Computed values

Measurements on Ir3Si4 (Rh3Si4 type, Pnma) find a density of 11.36 g/cm³ (powder, X-ray density).
Task: estimate the DFT-r2SCAN result for Ir3Si4 (space group R-3m, #166).
Answer: ρ 10.70 g/cm^3, avg. NN distance rNN 2.405 Å, lattice parameter along the a axis 3.733 Å, c 26.59 Å and average first-shell bond length around the Si site 2.513 Å

Task: estimate the HISS result for Ni15CoFe4 (space group P4/mmm, #123) (-1% uniaxial strain along [110]).
Answer: net magnetic moment μ 1.4 μ_B/atom

Q: What does DFT-r2SCAN give for Ga2Ba3O6 (space group I4/mmm, #139)?
A: The average volume per atom is 15 A^3/atom.

Task: estimate the EV93 result for WCu5 (space group Amm2) (-4.5% biaxial strain in the (100) plane).
Answer: density of states N(E) averaged over approximately EF ± 0.2 eV 0.512 states/eV per atom

Q: What does PBE+U give for SnGdLi (space group P6_3mc, #186)?
A: The largest local spin magnetic moment μ_spin is 7.000 μB.

Task: estimate the DFT-r2SCAN result for Al5GaInP7 (space group R3m, #160) (+2% biaxial strain in the (0001) plane, other dimensions held).
Answer: calculated band-gap energy 1.6 eV

Task: estimate the DFT-PBEsol result for VMo8 (space group I4/mmm).
Answer: elastic stiffness constant C33 489.4 GPa, elastic stiffness constant C44 103.1 GPa, Poisson's ratio (Hill) 0.302, polycrystalline longitudinal sound velocity 6.607 km s⁻¹, transverse elastic wave velocity in the polycrystal 3.517 km s⁻¹ and elastic Debye temperature θD 473.8 K

Q: What does r²SCAN+D3(BJ) give for CuCaO2 (space group Cmmm, #65) (+1.5% biaxial strain in the (010) plane)?
A: The average volume per atom is 12 A^3/atom.

Task: estimate the DFT-HSE06 result for cubic Hf3N4 (space group I-43d, #220) (+2.4% uniaxial strain along [111]).
Answer: electron band mass 0.39 m₀

Task: estimate the rVV10 result for RuF2Cl2 (space group Cmmm, #65) (remark: not the ground state).
Answer: ρ 3.894 g/cm^3, avg. NN distance rNN 2.092 Å, lattice parameter along the a axis 6.892 Å, lattice parameter b 7.303 Å, c 3.558 Å and Cl-site bond length averaged over the 2 nearest neighbours 2.396 Å

Q: What does SevenNet-0+D3(BJ) (machine-learned potential) give for MgLi2Cl2Br2 (space group Cmmm, #65)?
A: The formation energy is -1.9 eV atom⁻¹.

Q: What does rev-vdW-DF2 give for VSeS (space group R-3m, #166) (on the lattice of TaSeS)?
A: The avg. NN distance rNN is 2.451 Å and the V-site bond length averaged over the 6 nearest neighbours is 2.452 Å.

Task: estimate the OFR2 result for Al3Rh2Fe (space group P4/mmm, #123) (+5.4% shear strain between [100] and [001]).
Answer: density of states N(E) averaged over approximately EF ± 0.2 eV 0.435 states/eV per atom, strain energy 15.15 meV atom⁻¹ and shear stress τ 7.152 GPa

Task: estimate the GW (G0W0 from HSE06) result for Al3InBN5 (space group Cm, #8).
Answer: calculated minimum vertical band gap 4.014 eV

Q: What does DFT-PBEsol give for Zn3S2Se (space group P63mc) (at 2 GPa)?
A: The average volume per atom is 20 A^3/atom.

Q: What does r²SCAN+D3(BJ) give for C2H12F6N6Ti (space group C2/m, #12) (at 2 GPa) (remark: without LO-TO splitting)?
A: The highest Γ-point phonon frequency is 3584 cm-1.